First-principles data

crystal  system  method  remark  result
reaction MoCp(NO)* → Mo(NO)* + (Cp)* on Mo(110)  -  harmonic transition-state theory on optB88-vdW//rev-vdW-DF2  the same calculation in rev-vdW-DF2 missed its lab check on barriers; a ligand is bound by another atom than usual; the path may rise further; only an estimate, as no saddle converged  common logarithm of the rate constant of the back reaction in s⁻¹ per site, at 300 °C and unit coverages 7.1
surface reaction SiCl$_3$I(ads) → SiCl$_3$(ads) + I(ads) on ScSi(010) with mixed Sc/Si termination (c < a < b)  -  harmonic transition-state theory on RPBE//rev-vdW-DF2  the program warned about an electronic state; it probably has a faster way to split; no saddle, as the path falls straight to the products; a reactant or product has no intact minimum  common logarithm of the rate constant of the back reaction in s⁻¹ per site, at 300 °C and unit coverages 1.5
reaction NH$_2$* + O* → NH* + OH* on Si-terminated CoSi$_2$(111)  -  harmonic transition-state theory on rev-vdW-DF2  this method missed its lab check on barriers  common logarithm of the rate constant of the back reaction in s⁻¹ per site, at 300 °C and unit coverages 13.1
reaction CoCp2* → Co(cyclo[CCHCHCHCH])(Cp)* + H* on Al/Co-terminated CoAl(110)  -  harmonic transition-state theory on RPBE//rev-vdW-DF2  may include the slab's own magnetism  common logarithm of the rate constant of the back reaction in s⁻¹ per site, at 300 °C and unit coverages -0.5
Al(CH3)2* + RhCl3* -> Al(CH3)2Cl* + RhCl2* on Al/Rh-terminated RhAl (110)  -  harmonic transition-state theory on optB88-vdW//rev-vdW-DF2  the same calculation in rev-vdW-DF2 missed its lab check on barriers; close to its periodic image, so may depend on the cell's size; no saddle, as the path falls straight to the products  common logarithm of the rate constant of the back reaction in s⁻¹ per site, at 300 °C and unit coverages 4.8
reaction CN* → C* + N* on Si/Ti-terminated C54-TiSi2(131) (axes a < b < c)  -  harmonic transition-state theory on r2SCAN+rVV10//rev-vdW-DF2  the same calculation in rev-vdW-DF2 missed its lab check on barriers; the surface itself rearranges  common logarithm of the rate constant of the back reaction in s⁻¹ per site, at 300 °C and unit coverages -4.9
formation of surface-bound Al(CH$_3$CH(CH$_2$)CH$_3$)Cl and CH$_3$CH(CH$_2$)CH$_3$ species from adsorbed Al(CH$_3$CH(CH$_2$)CH$_3$)2Cl on the (110) face of IrAl terminated by aluminum and iridium  -  harmonic transition-state theory on r2SCAN+rVV10//rev-vdW-DF2  the same calculation in rev-vdW-DF2 missed its lab check on barriers  common logarithm of the rate constant of the back reaction in s⁻¹ per site, at 300 °C and unit coverages 5.4; log₁₀ of the surface reaction probability per collision from the gas phase at 300 °C 0.0
*CH$_3$C(C)CH$_3$ → *CH$_3$C(C)CH$_2$ + *H on TaSi$_2$(10-12) (Si-terminated)  -  harmonic transition-state theory on RPBE//rev-vdW-DF2  the surface itself rearranges  common logarithm of the rate constant of the back reaction in s⁻¹ per site, at 300 °C and unit coverages 7.0
decomposition of surface-bound SiI$_2$N(CH$_3$)$_2$ to surface-bound N(CH$_3$)$_2$ and SiI$_2$ on silicon-terminated tetragonal MoSi$_2$(112)  -  harmonic transition-state theory on optB88-vdW//rev-vdW-DF2  the same calculation in rev-vdW-DF2 missed its lab check on barriers; a pose with a barely broken bond is lower  common logarithm of the rate constant of the back reaction in s⁻¹ per site, at 300 °C and unit coverages 10.1
RuOF$_4$* + Al* → RuOF$_3$* + AlF* on Ru(0001)  -  harmonic transition-state theory on RPBE//rev-vdW-DF2  further bonds break past the saddle  common logarithm of the rate constant of the back reaction in s⁻¹ per site, at 300 °C and unit coverages -9.9
elementary step AlH(CH$_3$)$_2$F* + TiF$_3$* → Al(CH$_3$)$_2$F* + TiHF$_3$* on the Al-terminated (110) surface of γ-TiAl  -  harmonic transition-state theory on r2SCAN+rVV10//rev-vdW-DF2  the same calculation in rev-vdW-DF2 missed its lab check on barriers; the slab's lower magnetic state isn't used  common logarithm of the rate constant of the back reaction in s⁻¹ per site, at 300 °C and unit coverages 7.4
HCOOH* + F* → HCOO* + HF* on Rh(111)  -  harmonic transition-state theory on r2SCAN+rVV10//rev-vdW-DF2  the same calculation in rev-vdW-DF2 missed its lab check on barriers; a lower minimum than the products' lies just after the saddle; the slab's lower magnetic state isn't used  common logarithm of the rate constant of the back reaction in s⁻¹ per site, at 300 °C and unit coverages 8.9
the reaction AlH(CH3)2I* + TiI3* → Al(CH3)2I* + TiHI3* on Al-terminated Al3Ti(110)  -  harmonic transition-state theory on rev-vdW-DF2  this method missed its lab check on barriers; an adsorbate has partly split; the saddle is only one stage's, and another may be higher; the barrier may be far too high, as the path may not begin at the reactant's lowest pose; DFT didn't follow the whole path  common logarithm of the rate constant of the back reaction in s⁻¹ per site, at 300 °C and unit coverages 6.7
Al(CH$_3$)$_2$F* → Al(CH$_3$)$_2$* + F* on W(110)  -  harmonic transition-state theory on optB88-vdW//rev-vdW-DF2  the same calculation in rev-vdW-DF2 missed its lab check on barriers  common logarithm of the rate constant of the back reaction in s⁻¹ per site, at 300 °C and unit coverages 11.5; log₁₀ of the surface reaction probability per collision from the gas phase at 300 °C 0.0
scission of surface-bound CH$_3$C(C)CH into surface-bound CH$_3$CCH and a carbon adatom on the Al/Sc termination of Al$_3$Sc(111)  -  harmonic transition-state theory on r2SCAN+rVV10//rev-vdW-DF2  the same calculation in rev-vdW-DF2 missed its lab check on barriers; an adsorbed atom has sunk below the surface  common logarithm of the rate constant of the back reaction in s⁻¹ per site, at 300 °C and unit coverages -0.1
Mo((CH$_3$)$_3$CN)(NH$_2$)* → Mo(NH$_2$)* + (CH$_3$)$_3$CN* on the Mo/N-terminated β-Mo$_2$N(001) surface  -  harmonic transition-state theory on r2SCAN+rVV10//rev-vdW-DF2  the same calculation in rev-vdW-DF2 missed its lab check on barriers  common logarithm of the rate constant of the back reaction in s⁻¹ per site, at 300 °C and unit coverages 8.1
the reaction Al(C2H5)(acac)* → Al(C2H5)* + acac* on Al-terminated θ-CuAl2(001)  acac: acetylacetonate  harmonic transition-state theory on rev-vdW-DF2  this method missed its lab check on barriers; the surface itself rearranges; DFT didn't follow the whole path  common logarithm of the rate constant of the back reaction in s⁻¹ per site, at 300 °C and unit coverages 8.7
reaction cod* → cyclo[CH2CH2CHCHCH2CHCHCH]* + H* on Si-terminated PtSi(011) (axes b < a < c)  cod: 1,5-cyclooctadiene  harmonic transition-state theory on RPBE//rev-vdW-DF2  the surface itself rearranges  common logarithm of the rate constant of the back reaction in s⁻¹ per site, at 300 °C and unit coverages 0.7
surface step SiI$_2$OC(CH$_3$)(CHC(CH$_3$)(O))* → acac* + SiI$_2$* on the Ni/Si-terminated NiSi(111) surface  acac: acetylacetonate  harmonic transition-state theory on r2SCAN+rVV10//rev-vdW-DF2  the same calculation in rev-vdW-DF2 missed its lab check on barriers; the surface itself rearranges; a bond is so stretched that an adsorbate may be little more than its pieces  common logarithm of the rate constant of the back reaction in s⁻¹ per site, at 300 °C and unit coverages 0.5
NH$_3$* + O* → NH$_2$* + OH* on Cu(111)  -  harmonic transition-state theory on r2SCAN+rVV10//rev-vdW-DF2  the same calculation in rev-vdW-DF2 missed its lab check on barriers  common logarithm of the rate constant of the back reaction in s⁻¹ per site, at 300 °C and unit coverages 8.6
the reaction CHCHCHCHC* → CHCHCHC* + CH* on Ru/Si-terminated CsCl-type RuSi(110)  -  harmonic transition-state theory on RPBE//rev-vdW-DF2  a lower minimum than the products' lies just after the saddle  common logarithm of the rate constant of the back reaction in s⁻¹ per site, at 300 °C and unit coverages 10.9
splitting of Co(CH$_2$CHCH$_2$)(CO)$_2$* into co-products Co(CH$_2$CHCH$_2$)(CO)* and CO* on the (0001) face of cobalt  -  harmonic transition-state theory on r2SCAN+rVV10//rev-vdW-DF2  the same calculation in rev-vdW-DF2 missed its lab check on barriers; the saddle has no imaginary mode on a rigid slab; its magnetic state may differ from rev-vdW-DF2's  common logarithm of the rate constant of the back reaction in s⁻¹ per site, at 300 °C and unit coverages 10.6
reaction W((CH3)3CN)2(CH3NCH2)(N(CH3)2)* → W((CH3)3CN)2(N(CH3)2)* + CH3NCH2* on Si-terminated tetragonal WSi2(112)  -  harmonic transition-state theory on optB88-vdW//rev-vdW-DF2  the same calculation in rev-vdW-DF2 missed its lab check on barriers; the surface itself rearranges; the barrier may be too low, as DFT didn't follow the whole path  common logarithm of the rate constant of the back reaction in s⁻¹ per site, at 300 °C and unit coverages 2.7
reaction Hf(N(CH3)2)2(NH3)* → Hf(N(CH3)2)(NH3)* + N(CH3)2* on Hf/N-terminated HfN(100)  -  harmonic transition-state theory on optB88-vdW//rev-vdW-DF2  the same calculation in rev-vdW-DF2 missed its lab check on barriers; the program warned about an electronic state; a lower minimum than the products' lies just after the saddle  common logarithm of the rate constant of the back reaction in s⁻¹ per site, at 300 °C and unit coverages 8.4